DFT results

[PET-OMat-S (machine-learned potential)] rock salt NaCl, (110)-oriented surface, 10.0 Å film: surface energy = 0.32 J/m²; vs expt.: NaCl (Fm-3m): surface energy 0.3 J/m² (in air, splitting)
[MACE-MPA-0+D3(BJ) (machine-learned potential)] tetragonal rutile SnO2, (100)-oriented surface, 11.9 Å film: surface energy = 1.48 J/m²